## Ta₂Rh₂In (space group #139)
r2SCAN+SOC results
density of states within about 0.2 eV of the Fermi energy: 0.688 states/eV per atom

## (110) Zr₄AuIn₃ surface (space group #123), 8.8 Å thick film
HSE06 results
density of states within about 0.2 eV of the Fermi energy: 0.802 states/eV per atom

## (001) cubic TaC surface, 4.4 Å thick film
r2SCAN results
density of states within about 0.2 eV of the Fermi energy: 0.334 states/eV per atom

## Y₂Pt₆Al, (001)-oriented film, slab thickness of about 12 Å, indexed in the ordered cell, Pt atoms nearest the surface replaced with Pd
r2SCAN results
density of states within about 0.2 eV of the Fermi energy: 0.375 states/eV per atom

## Ta4NbMo5 (space group P4/mmm), (110) surface, 4.5 Å film
PBEsol results
remark: doubtful
density of states within about 0.2 eV of the Fermi energy: 1.469 states/eV per atom

## TiVC (space group #160)
v2-sregTM results
density of states within about 0.2 eV of the Fermi energy: 0.865 states/eV per atom
average electron speed at the Fermi level: 2.710 10⁵ m/s

## Au₆GeBi₂ (space group #164)
HSE03 results
density of states within about 0.2 eV of the Fermi energy: 0.294 states/eV per atom

## (101̄0) Sc₂C surface (space group #164), 11.4 Å thick film
PBEsol results
density of states within about 0.2 eV of the Fermi energy: 1.041 states/eV per atom

## WPt₅Zn₄ (space group #123)
OFR2 results
density of states within about 0.2 eV of the Fermi energy: 0.338 states/eV per atom

## V₃W₃N₄ (space group #99)
rev-vdW-DF2 results
density of states within about 0.2 eV of the Fermi energy: 0.455 states/eV per atom

## (001) WSi surface (space group #129), 11.2 Å thick film
PBEsol results
density of states within about 0.2 eV of the Fermi energy: 0.822 states/eV per atom

## (100) WPd₃ surface (space group #59), 4.5 Å thick film
MS-PBEl results
density of states within about 0.2 eV of the Fermi energy: 0.712 states/eV per atom